Computed values

Within hybrid DFT (HSE06), Se substituting for Te in Y2BiTe [R-3m] (1 in 7) is found to have a substitution energy of -0.63 eV. A Bi_Zr center in ZrS [I4_1md, #109] (1-in-18 replacement) was studied in MACE-MPA-0 (machine-learned potential), where its substitution energy equals 3.79 eV. Within MS-PBEl, a Mg_Ti center in TiTa2Sb [P4_2/mmc, #131] (1-in-8 replacement) (remark: doubtful: it includes the strain energy of another functional's geometry) is found to have a substitution energy of 1.35 eV. A Pb_Na center (site 3 of 3) in Na3InCl6 [R3, #146] (1-in-9 replacement) was studied in DFT-PBEsol, where its substitution energy equals 2.69 eV. Within MACE-MPA-0 (machine-learned potential), an Ir_Si center in beta1-Ni3Si (1-in-8 replacement) is found to have a substitution energy of 2.28 eV. Within DFT-PBEsol, a Cu_Mn center (site 1 of 3) in MnGa [R-3m, #166] (1-in-13 replacement) is found to have a substitution energy of 0.60 eV. Within PET-MAD-S 1.6 (machine-learned potential), an Al_Ge center (site 3 of 3) in SnGe5Te6 [Pm, #6] (1-in-10 replacement) is found to have a substitution energy of -0.44 eV. A Se_Bi center (site 1 of 2) in Rb3KNa2Bi2 [P3m1, #156] (1-in-8 replacement) was studied in DFT-PBEsol, where its substitution energy equals -1.04 eV. A Co_Al center (12-fold site) in phi-Mn3Al10 (1-in-20 replacement) was studied in DFT (r2SCAN) (remark: doubtful), where its substitution energy equals 0.09 eV. An Ag_In center (6-fold site) in SrIn5 [F-43m, #216] (1-in-20 replacement) was studied in DFT-PBEsol (remark: doubtful), where its substitution energy equals 0.01 eV. Within DFT (r2SCAN), a Mg_In center (site 4 of 5) in In5GaP2Sb4 [Pmm2, #25] (1-in-10 replacement) is found to have a substitution energy of 0.09 eV. A Ta_Nb center in NbRu2Pt [P4/mmm, #123] (1-in-8 replacement) was studied in r2SCAN+rVV10, where its substitution energy equals -0.23 eV.